Calculated properties

crystal & space group & case & method & result \\
\hline
S1 Se1 Zr1 & P-3m1 & freestanding sheet, 2 layers & PBE+D3(BJ) & cleavage energy 0.42 J m⁻² \\
B2 PdCu & Pm-3m & neutral Pd antisite on the Cu site, 32-atom cell, Cu-rich & r²SCAN & formation enthalpy 0.89 eV \\